DFT results

Q: What does DFT (r2SCAN) give for MoCoP (Pnma, #62)?
A: The volume is 11.9 Å³/atom.

Task: estimate the DFT (r2SCAN) result for HfRu₃Ga₂ (011̄2) (P3̄m1, #164).
Answer: surface energy 2.18 J/m2

Q: What does DFT (r2SCAN) give for NbMn (211) (Pm3̄m, #221) (spin polarization neglected)?
A: The surface energy is 3.17 J/m2.

Task: estimate the DFT (r2SCAN) result for In₃Te₂ (R3̄m, #166).
Answer: bulk modulus 33 GPa